Calculated properties

Calculations on O atom transfer from adsorbed MoO2I to the Si-terminated Mo3Si(110) surface, leaving MoOI* with harmonic transition-state theory on rev-vdW-DF2 (remark: this method missed its lab check on barriers) yield a log10 of the rate constant of the forward reaction in s⁻¹ at 200 °C of 4.6, a log10 of the rate constant of the forward reaction in s⁻¹ at 300 °C of 6.0, a log10 of the rate constant of the forward reaction in s⁻¹ at 400 °C of 7.1 and a log10 of the reverse rate constant in s⁻¹ at 300 °C, per site at unit coverages of 7.7.
With DFT (r2SCAN), we obtain for Cl substituting for Cu at the (211) twin boundary in θ-CuAl2 (one solute atom per 0.74 nm²) (remark: not checked against measurements; the solute relaxes over 1 Å off that site) a minimum segregation energy over all sites, relative to a substitutional site in bulk CuAl2 (negative if bound) of -0.63 eV.
With r2SCAN+rVV10, we obtain for the reaction O-[C5H13O2Si]* + Hf(NMe2)4 → O-Hf(NMe2)3* + [C5H13O2Si]NMe2 (Hf(NMe2)4 = tetrakis(dimethylamido)hafnium) at a full inhibitor layer of trimethoxy(propyl)silane (bound by Si(nPr)(OMe)3 + H* → SiC5H13O2* + CH4O; 2.8 per nm²), less one molecule per cell, on amorphous SiO2 with 4.1 OH per nm² (1.45 nm² cell) (remark: an unconfirmed saddle; one patch of a glass that a learned potential made; the slab has a lower form) a reacting Si···N separation at the transition state of 1.76 Å, a reacting Hf···O separation at the transition state of 2.35 Å, a reacting Si···O separation at the transition state of 2.09 Å and a reacting Hf···N separation at the transition state of 3.45 Å.
With ωB97M-V/SMD//B3LYP-D4, we obtain for the second transition state in the aqueous cleavage of the Si-F bond of Si(OH)3-F by H3PO4 (3 further explicit waters, etchant at 1 mol/L, associative path; at this point: Si-F breaks and H transfer) a Wiberg bond order between the central Si and the leaving F of 0.23, a central Si atomic charge (IAO) of 1.93 e and an IAO partial charge of the leaving fluorine atom of -0.62 e.